| compound | case | theory | remark | result |
|---|---|---|---|---|
| OH-terminated α-cristobalite SiO2(101), 4.9 single SiOH/nm² | reaction O-ZrCl3* + H2O + H2O → O-ZrCl2(OH)* + HCl + H2O (co-reactant's ligand exchange; following O-H* + ZrCl4 → O-ZrCl3* + HCl; the grafted Zr is bonded to one O and one OH of the surface), periodic surface cell, 1.63 nm² | RPBE//r2SCAN+rVV10 | r2SCAN+rVV10 missed its lab check on barriers | activation energy with respect to the adsorbed reactant 0.93 eV; TS energy vs. separated reactants 0.08 eV; reverse barrier from the adsorbed products 0.25 eV; overall reaction barrier, maximum energy rise from any state to a subsequent state, including product desorption 1.10 eV |
| H-covered Si(110) surface, apart from the reacting sites | reaction B2H6(g) → BH3* + BH3(g) (dissociative adsorption) at two bonded surface atoms (bare Si and bare Si), periodic surface cell, 1.25 nm² | rev-vdW-DF2//r2SCAN+rVV10 | r2SCAN+rVV10 missed its lab check on barriers; the products lie above the transition state; the saddle covers only part of the step | activation energy with respect to the adsorbed reactant 0.31 eV; TS energy vs. separated reactants -0.02 eV; overall reaction barrier, maximum energy rise from any state to a subsequent state, including product desorption 0.66 eV |